Calculated properties

Mn$_3$Co$_4$Ga (I4/mmm, #139) was studied in DFT (r2SCAN), where its B$_0$ equals 198 GPa.
Within r2SCAN+rVV10, Ca$_3$SbI$_3$ (I4$_1$32, #214) is found to have a B$_0$ of 23 GPa.
Cu$_{27}$Ag$_{13}$ (P1, #1) was studied in DFT (r2SCAN), where its B$_0$ equals 135 GPa.
Within r2SCAN+rVV10, SiTe (Cmc2$_1$, #36) is found to have a B$_0$ of 28 GPa.
Within DFT (r2SCAN), CaLa$_2$Bi$_2$ (P4/mbm, #127) is found to have a B$_0$ of 48 GPa.
Within DFT (r2SCAN), Nd$_2$ScSi$_2$ (P4/mbm, #127) is found to have a B$_0$ of 79 GPa.
Within DFT (r2SCAN), Ta$_3$AlC$_2$ MAX phase is found to have a B$_0$ of 238 GPa.
CrIrO4 (I41md) was studied in DFT (r2SCAN), where its B$_0$ equals 253 GPa.